| compound | symmetry | functional | mean distance from the Cu site to its 12 nearest neighbours [Å] |
|---|---|---|---|
| TaCu6Ni2 | C2/m | r2SCAN | 2.565 |
| Nb8CuNi3 | C2/m | r2SCAN | 2.753 |
| Co4Ni3Cu | P2/m | PBEsol | 2.469 |